DFT results

LC-ωPBE-D3(BJ)/SMD//B3LYP-D4 predicts that the aqueous cleavage of the In-As bond of In(OH)2(H2O)-AsH2 (a cluster model of InAs) by H2SO4 (3 further explicit waters, etchant at 1 mol/L, its parts already together, a path on which the metal first binds the new group) (remark: this method missed its lab check; includes the metal's uptake of water; the metal may hold too few waters) has a ΔG(separated reactants → reactant complex) at 25 °C of -84.3 kJ mol⁻¹, a Gibbs free energy of the first intermediate (bond intact, new non-water ligand on the metal) relative to the separated reactants at 25 °C of -94.7 kJ mol⁻¹, a relative Gibbs energy of TS2 (2 H transfers, 25 °C, separated reactants = 0) of -18.8 kJ mol⁻¹, a Gibbs free energy change at 25 °C from the separated reactants to the second intermediate, with the bond intact and a new non-water ligand on the metal center of -69.4 kJ mol⁻¹, a G_rel of the 3rd TS (In-O bond-forming step, T = 25 °C, zero at separated reactants) of -60.6 kJ mol⁻¹ and a G(INT3) − G(separated reactants) at 25 °C with the bond intact and a new non-water group bound to the metal of -65.8 kJ mol⁻¹.
r2SCAN-D4/SMD//B3LYP-D4 gives the Si-N cleavage reaction in the SiN_x wet etch by aqueous HF (model cluster Si(NHSiH3)2(NH2)-NHSiH3) (associative pathway, 3 additional explicit waters, etchant concentration 1 mol/L) (remark: this method missed its lab check) a ΔG(separated reactants → reactant complex) at 25 °C of -5.3 kJ mol⁻¹, a Gibbs free energy change at 25 °C from the separated reactants to transition state 1 (Si-F bond-forming step) of 15.5 kJ mol⁻¹, a ΔG for forming the first intermediate, an adduct, from the separate reactants at 25 °C of -46.2 kJ mol⁻¹, a relative Gibbs energy of TS2 (2 H transfers, 25 °C, separated reactants = 0) of 13.2 kJ mol⁻¹, a free energy of intermediate 2 (an adduct) with respect to the isolated reactants at 25 °C of -14.5 kJ mol⁻¹ and a ΔG(TS3, Si–N cleavage) vs. separated reactants at 25 °C of -2.8 kJ mol⁻¹.